Compound & Space group & Theory & Result \\
\hline
CuHg2AlTe4 & No. 31 & HSE06+D3 & calculated least direct gap 1.19 eV; calculated band gap with spin-orbit coupling 0.94 eV; density 7.03 g/cm³; energy above competing phases 10 meV/atom \\
Zn3TeS2 & No. 44 & HSE & calculated least direct gap 2.13 eV; density 4.73 g/cm³; energy above competing phases 44 meV/atom \\